Simulation summary

Al3YN4 (Cm, monoclinic), Au incorporated on the Y sublattice, ordered alloy / hybrid DFT (HSE06) / E_ZPL (electron capture, initial charge 0) 2.16 eV / reorganization energy for electron capture by the q = 0 defect 0.64 eV / mean phonon energy ħω for electron capture at q = 0 62 meV / classical electron capture barrier ΔEb (initial charge 0) 0.90 eV / luminescence peak if a centre of charge 0 captures an electron radiatively 1.52 eV / luminescence band width at 300 K for capture of an electron by the defect with charge 0 0.52 eV
zirconium silicate (I4_1/amd, tetragonal), W incorporated on the Zr sublattice / DD-RSH-CAM / zero-phonon line for hole capture in charge state 0 4.66 eV / lattice reorganization energy λ (h⁺ capture, initial q = 0) 1.62 eV / average vibrational quantum for hole capture by a center of charge 0 64 meV / S (Huang–Rhys, lower bound) for h⁺ capture at q = 0 25.2 / classical NMP hole-capture barrier (initial charge state 0) 1.42 eV / luminescence peak if a centre of charge 0 captures a hole radiatively 3.04 eV
silicon carbodiimide nitride (Aea2, orthorhombic), vanadium incorporated on the Si sublattice / DD-RSH-CAM (remark: this method missed its lab check on levels) / E_ZPL (electron capture, initial charge 0) 4.49 eV / reorganization energy for electron capture by the q = 0 defect 1.04 eV / mean phonon energy ħω for electron capture at q = 0 128 meV / HR factor S, lower limit (e⁻ capture, charge state 0) 8.1 / classical electron capture barrier ΔEb (initial charge 0) 2.87 eV / luminescence peak if a centre of charge 0 captures an electron radiatively 3.45 eV
cubic cadmium telluride, Zn at an interstitial site / r2SCAN+rVV10 with HSE06 band edges (remark: a lower state may be missing) / zero-phonon line for hole capture in charge state 0 1.16 eV / lattice reorganization energy λ (h⁺ capture, initial q = 0) 0.39 eV / full width at half maximum of the emission band at 300 K for hole capture at charge 0 0.34 eV
HZO (Cmmm, orthorhombic), Re incorporated on the Hf sublattice / r2SCAN with HSE06 band edges / E_ZPL (electron capture, initial charge +1) 2.83 eV / reorganization energy for electron capture by the q = +1 defect 0.90 eV / mean phonon energy ħω for electron capture at q = +1 84 meV / HR factor S, lower limit (e⁻ capture, charge state +1) 10.7 / classical electron capture barrier ΔEb (initial charge +1) 1.04 eV / luminescence band width at 300 K for capture of an electron by the defect with charge +1 0.67 eV
rock-salt PbSe (Fm-3m), W on Pb's site / hybrid DFT (HSE06) (remark: a charge may not be stable; this method missed its lab check on levels) / E_ZPL (electron capture, initial charge +2) 0.38 eV / reorganization energy for electron capture by the q = +2 defect 0.26 eV / mean phonon energy ħω for electron capture at q = +2 17 meV / HR factor S, lower limit (e⁻ capture, charge state +2) 15.2 / classical electron capture barrier ΔEb (initial charge +2) 0.01 eV
Zn3MgSe4 (P-43m, cubic), Cr incorporated on the Mg sublattice, ordered alloy / hybrid DFT (HSE06) (remark: this method missed its lab check on levels) / E_ZPL (electron capture, initial charge +1) 2.03 eV / reorganization energy for electron capture by the q = +1 defect 0.39 eV / mean phonon energy ħω for electron capture at q = +1 24 meV / HR factor S, lower limit (e⁻ capture, charge state +1) 16.3 / classical electron capture barrier ΔEb (initial charge +1) 1.72 eV / luminescence peak if a centre of charge +1 captures an electron radiatively 1.64 eV
InAlP2 (P-4m2), Ir on Al's site / hybrid DFT (HSE06) (remark: a lower state may be missing) / zero-phonon line for hole capture in charge state -1 1.26 eV / lattice reorganization energy λ (h⁺ capture, initial q = -1) 0.19 eV / average vibrational quantum for hole capture by a center of charge -1 36 meV / S (Huang–Rhys, lower bound) for h⁺ capture at q = -1 5.4 / classical NMP hole-capture barrier (initial charge state -1) 1.46 eV / luminescence peak if a centre of charge -1 captures a hole radiatively 1.06 eV
luzonite-type AlGa3As4, Fe incorporated on the Ga sublattice, ordered alloy / DD-RSH-CAM (remark: this method missed its lab check on levels) / E_ZPL (electron capture, initial charge 0) 1.40 eV / reorganization energy for electron capture by the q = 0 defect 0.11 eV / luminescence peak if a centre of charge 0 captures an electron radiatively 1.29 eV / luminescence band width at 300 K for capture of an electron by the defect with charge 0 0.18 eV
rutile MgF2 (P42/mnm), interstitial Au / DD-RSH-CAM (remark: a lower state may be missing; the guest may have taken a host atom's site; this method missed its lab check on levels) / E_ZPL (electron capture, initial charge +2) 8.21 eV / reorganization energy for electron capture by the q = +2 defect 2.20 eV / mean phonon energy ħω for electron capture at q = +2 62 meV / HR factor S, lower limit (e⁻ capture, charge state +2) 35.5 / classical electron capture barrier ΔEb (initial charge +2) 4.09 eV / luminescence peak if a centre of charge +2 captures an electron radiatively 6.01 eV
alpha-quartz silica (P3_221, trigonal), P at an interstitial site / DD-RSH-CAM (remark: a lower state may be missing; this method missed its lab check on levels) / E_ZPL (electron capture, initial charge +1) 5.58 eV / reorganization energy for electron capture by the q = +1 defect 3.28 eV / mean phonon energy ħω for electron capture at q = +1 66 meV / classical electron capture barrier ΔEb (initial charge +1) 0.40 eV / luminescence peak if a centre of charge +1 captures an electron radiatively 2.29 eV / luminescence band width at 300 K for capture of an electron by the defect with charge +1 1.18 eV
Mg3CdTe4 (P-43m), interstitial W, an ordered alloy / hybrid DFT (HSE06) (remark: a lower state may be missing; a charge may not be stable; this method missed its lab check on levels) / zero-phonon line for hole capture in charge state +1 1.48 eV / lattice reorganization energy λ (h⁺ capture, initial q = +1) 0.25 eV / average vibrational quantum for hole capture by a center of charge +1 27 meV / S (Huang–Rhys, lower bound) for h⁺ capture at q = +1 9.1 / classical NMP hole-capture barrier (initial charge state +1) 1.53 eV / luminescence peak if a centre of charge +1 captures a hole radiatively 1.23 eV
Aurivillius-phase SrBi2Ta2O9 (Cmc21), Ru on Bi's site / hybrid DFT (HSE06) / E_ZPL (electron capture, initial charge +2) 2.04 eV / reorganization energy for electron capture by the q = +2 defect 0.82 eV / mean phonon energy ħω for electron capture at q = +2 74 meV / classical electron capture barrier ΔEb (initial charge +2) 0.46 eV / luminescence peak if a centre of charge +2 captures an electron radiatively 1.22 eV / luminescence band width at 300 K for capture of an electron by the defect with charge +2 0.61 eV
inverse spinel zinc orthostannate (P4_122, tetragonal), Re incorporated on the Sn sublattice / DD-RSH-CAM / zero-phonon line for hole capture in charge state +1 2.47 eV / lattice reorganization energy λ (h⁺ capture, initial q = +1) 1.24 eV / average vibrational quantum for hole capture by a center of charge +1 72 meV / S (Huang–Rhys, lower bound) for h⁺ capture at q = +1 17.3 / classical NMP hole-capture barrier (initial charge state +1) 0.31 eV / luminescence peak if a centre of charge +1 captures a hole radiatively 1.23 eV
Al3InAs4 (P-43m, cubic), Re incorporated on the Al sublattice, ordered alloy / hybrid DFT (HSE06) / E_ZPL (electron capture, initial charge +1) 1.41 eV / reorganization energy for electron capture by the q = +1 defect 0.09 eV / luminescence peak if a centre of charge +1 captures an electron radiatively 1.33 eV / luminescence band width at 300 K for capture of an electron by the defect with charge +1 0.16 eV
hafnon (hafnium silicate), Pd at an interstitial site / r2SCAN with HSE06 band edges (remark: a lower state may be missing) / E_ZPL (electron capture, initial charge +1) 3.81 eV / reorganization energy for electron capture by the q = +1 defect 1.20 eV / mean phonon energy ħω for electron capture at q = +1 68 meV / HR factor S, lower limit (e⁻ capture, charge state +1) 17.7 / classical electron capture barrier ΔEb (initial charge +1) 1.41 eV / luminescence band width at 300 K for capture of an electron by the defect with charge +1 0.72 eV